[PBEsol+D3(BJ)] MgCdHgTe3 (space group P3m1, No. 156): volume = 32.8 Å³ per atom
[GGA-PBEsol] CuIn (space group R-3m): volume = 17.4 Å³ per atom